DFT results

| Compound | Symmetry | Case | Functional | Remark | Substitution energy [eV] |
|---|---|---|---|---|---|
| ordered AlAs0.875Sb0.125 | C2 | Sn atom occupying an Al lattice site (site 2 of 4), 1 of 16 replaced | PET-OMat-S (machine-learned potential) | - | 1.07 |
| C1 Cr1 Mo3 N3 | P3m1 | O atom occupying a C lattice site, 1 of 4 replaced | r2SCAN | - | -1.67 |
| Nb1 Se4 W1 | P-6m2 | Sb atom occupying a W lattice site, 1 of 4 replaced | PBE | doubtful: it includes the strain energy of another functional's geometry | 3.57 |
| ordered AlAs0.5Sb0.5 | P3m1 | P atom occupying an As lattice site, 1 of 9 replaced | LAK | doubtful: it includes the strain energy of another functional's geometry | -0.11 |
| dolomite-type MgCdC2O6 | R-3 | Ca atom occupying a Mg lattice site, 1 of 4 replaced | PBE | - | -0.87 |
| Ge2 O6 Sn1 | C2 | Ag atom occupying a Sn lattice site, 1 of 4 replaced | r2SCAN | - | 7.78 |
| MoSi2-type Hf2Cu | I4/mmm | Mn substituting for Hf, 1 in 18 | PBE | - | 1.17 |
| Ge3 Si2 Sn1 | P3m1 | Bi atom occupying a Sn lattice site, 1 of 4 replaced | r2SCAN | doubtful: it includes the strain energy of another functional's geometry | 1.11 |
| zinc-blende CuCl | - | S atom occupying a Cl lattice site, 1 of 16 replaced | PBE | - | 0.09 |
| Al3 Co1 Cu1 | P3m1 | Pt atom occupying a Cu lattice site, 1 of 6 replaced | PET-OMat-S (machine-learned potential) | - | -1.56 |
| Re1 Si1 Ti1 | P31m | vanadium atom occupying a Re lattice site, 1 of 9 replaced | PET-OMat-S (machine-learned potential) | - | 0.25 |
| Ca1 Mn2 Sb2 | P-3m1 | Bi atom occupying a Sb lattice site, 1 of 12 replaced | PET-OMat-S (machine-learned potential) | - | 0.50 |